Calculated properties

crystal  space group  case  theory  remark  result
Fe  I4/mmm  -2% biaxial strain in the (100) plane  PET-OMat-S (machine-learned potential)  doubtful  E(ε) − E(0) 11.18 meV atom⁻¹; average in-plane stress (tensile positive) -9.921 GPa
Pb<sub>3</sub>ZrTi<sub>2</sub>O<sub>9</sub>  Pmm2  +2% biaxial strain in the (001) plane, other dimensions held  PBE  -  E(ε) − E(0) 8.010 meV atom⁻¹; average in-plane stress (tensile positive) 4.624 GPa
wurtzite AlN  P6<sub>3</sub>mc  -1.6% uniaxial strain along [0001]  PET-OMat-S (machine-learned potential)  -  E(ε) − E(0) 2.826 meV atom⁻¹; uniaxial stress (tension positive) -5.066 GPa
ordered Mg<sub>0.25</sub>Zn<sub>0.75</sub>O  Pmm2  -0.75% biaxial strain in the (001) plane  MACE-MPA-0+D3(BJ) (machine-learned potential)  -  E(ε) − E(0) 0.418 meV atom⁻¹; average in-plane stress (tensile positive) -0.751 GPa
trigonal LiNbO<sub>3</sub>  -  +2.4% biaxial strain in the (10-10) plane  PBEsol  -  E(ε) − E(0) 8.152 meV atom⁻¹; average in-plane stress (tensile positive) 5.360 GPa
Cd2SO  P4/mmm  +1% biaxial strain in the (110) plane, other dimensions held  PBE  -  E(ε) − E(0) 2.186 meV atom⁻¹; average in-plane stress (tensile positive) 1.940 GPa
ordered Sn<sub>0.125</sub>Si<sub>0.875</sub>  P3m1  +2% biaxial strain in the (0001) plane  r²SCAN  -  E(ε) − E(0) 10.62 meV atom⁻¹; average in-plane stress (tensile positive) 3.830 GPa
alpha-CsCl  Pm-3m  +1% biaxial strain in the (111) plane  PW91  -  E(ε) − E(0) 0.132 meV atom⁻¹; average in-plane stress (tensile positive) 0.217 GPa
ordered W<sub>0.75</sub>Mo<sub>0.25</sub>S<sub>2</sub>  -  sheet, +1% uniaxial strain in its plane, at right angles to a shortest lattice vector  GFN1-xTB (tight binding)  -  E(ε) − E(0) 0.952 meV atom⁻¹; uniaxial stress (tension positive) 1.001 N/m
NiCuAl<sub>2</sub>  P4/mmm  +3% biaxial strain in the (001) plane  PET-OMAD-S (machine-learned potential)  -  E(ε) − E(0) 6.815 meV atom⁻¹; average in-plane stress (tensile positive) 3.218 GPa
RuPd<sub>4</sub>AlI<sub>2</sub>  -  sheet, +2% biaxial strain in its plane  CHGNet 0.3.0 (machine-learned potential)  -  E(ε) − E(0) 4.055 meV atom⁻¹; average in-plane stress σ<sub>2D</sub> (+ tensile, − compressive) 1.492 N/m
antifluorite K<sub>2</sub>Te  -  +0.5% biaxial strain in the (110) plane  LDA  -  E(ε) − E(0) 0.181 meV atom⁻¹; average in-plane stress (tensile positive) 0.136 GPa
ordered In<sub>0.25</sub>Ga<sub>0.5</sub>Al<sub>0.25</sub>P  P-4m2  +1.5% uniaxial strain along [001]  PBEsol  -  E(ε) − E(0) 1.214 meV atom⁻¹; uniaxial stress (tension positive) 1.276 GPa
HfZr2GeO8  I-4  -1% biaxial strain in the (001) plane  PBEsol  -  E(ε) − E(0) 3.672 meV atom⁻¹; average in-plane stress (tensile positive) -5.215 GPa
ordered Sc<sub>0.6</sub>In<sub>0.4</sub>N  C2/m  +1% uniaxial strain along [001]  PBE  -  E(ε) − E(0) 1.262 meV atom⁻¹; uniaxial stress (tension positive) 3.242 GPa
TiF<sub>2</sub>Cl<sub>2</sub>  Cmmm  -0.5% biaxial strain in the (010) plane  r2SCAN+D3(BJ)  -  E(ε) − E(0) 0.846 meV atom⁻¹; average in-plane stress (tensile positive) -0.901 GPa
Sn<sub>2</sub>Sb<sub>2</sub>Se<sub>5</sub>  Cm  -3% uniaxial strain along [100]  r²SCAN  -  E(ε) − E(0) 4.418 meV atom⁻¹; uniaxial stress (tension positive) -1.656 GPa
CoRh2O4  Fd-3m  +2% biaxial strain in the (001) plane, other dimensions held  MACE-MPA-0 (machine-learned potential)  -  E(ε) − E(0) 10.15 meV atom⁻¹; average in-plane stress (tensile positive) 6.853 GPa
pilsenite (Bi<sub>4</sub>Te<sub>3</sub>)  R-3m  +3% biaxial strain in the (0001) plane, other dimensions held  SevenNet-0+D3(BJ) (machine-learned potential)  -  E(ε) − E(0) 15.02 meV atom⁻¹; average in-plane stress (tensile positive) 2.268 GPa
ordered HfSn<sub>0.5</sub>Si<sub>0.5</sub>O<sub>4</sub>  P-1  +1% biaxial strain in the (010) plane  PBE  doubtful: it includes the strain energy of another functional's geometry  E(ε) − E(0) -3.854 meV atom⁻¹
alpha-BeI<sub>2</sub>  -  +0.8% uniaxial strain along [001]  PBE+D3(BJ)  -  E(ε) − E(0) 0.181 meV atom⁻¹; uniaxial stress (tension positive) 0.236 GPa
PtIr<sub>2</sub>Al<sub>6</sub>  Pmmm  +1% biaxial strain in the (001) plane, other dimensions held  PET-OMAD-S (machine-learned potential)  -  E(ε) − E(0) 3.912 meV atom⁻¹; average in-plane stress (tensile positive) 3.571 GPa
ordered Ga<sub>0.2</sub>Al<sub>0.8</sub>P<sub>0.6</sub>As<sub>0.4</sub>  Imm2  +3% biaxial strain in the (001) plane, other dimensions held  GFN1-xTB (tight binding)  -  E(ε) − E(0) 16.83 meV atom⁻¹; average in-plane stress (tensile positive) 3.855 GPa
RbC8  Fddd  -1.2% uniaxial strain along [010]  r²SCAN  -  E(ε) − E(0) 3.606 meV atom⁻¹; uniaxial stress (tension positive) -7.315 GPa